{"formula": "orthorhombic CrAlBeSe4(0 0 1) slab", "sg": "Imma, No. 74", "xc": "PBEsol", "surface energy γ [J/m^2]": 0.56}
{"formula": "wurtzite-derived beryllium silicon nitride(1 0 0) slab", "xc": "r²SCAN+rVV10", "surface energy γ [J/m^2]": 2.86}
{"formula": "tetragonal SnGa2MnN4(1 1 2) slab", "sg": "I-42m, No. 121", "xc": "r2SCAN", "remark": "may be polar", "surface energy γ [J/m^2]": 1.51}
{"formula": "cubic SnRa2(1 1 1) slab", "sg": "Fm-3m, No. 225", "xc": "r2SCAN", "surface energy γ [J/m^2]": 0.30}
{"formula": "Fe2SnS4", "sg": "P-42m", "case": "(100) surface", "xc": "r2SCAN", "surface energy γ [J/m^2]": 0.50}
{"formula": "Cs3AsTe3", "sg": "P21/c", "case": "(101) surface", "xc": "r²SCAN+rVV10", "surface energy γ [J/m^2]": 0.26}
{"formula": "Si16BC14N", "sg": "Pmm2", "case": "(100) surface", "xc": "r2SCAN", "surface energy γ [J/m^2]": 3.16}
{"formula": "cubic HgNi(2 1 1) slab", "sg": "Pm-3m, No. 221", "case": "no spin", "xc": "r2SCAN", "surface energy γ [J/m^2]": 1.10}
{"formula": "trigonal Ti7La4Pb4O24(10-11) slab", "sg": "P3, No. 143", "xc": "r2SCAN", "surface energy γ [J/m^2]": 0.96}
{"formula": "hexagonal WSbI(10-15) slab", "sg": "P6_3mc, No. 186", "xc": "r²SCAN+rVV10", "remark": "may be polar", "surface energy γ [J/m^2]": 0.36}
{"formula": "tetragonal TaCuAg2S4(1 0 1) slab", "sg": "P-42m, No. 111", "xc": "r2SCAN", "surface energy γ [J/m^2]": 0.47}
{"formula": "orthorhombic tungsten monophosphide(1 0 1) slab", "xc": "r2SCAN", "surface energy γ [J/m^2]": 1.53}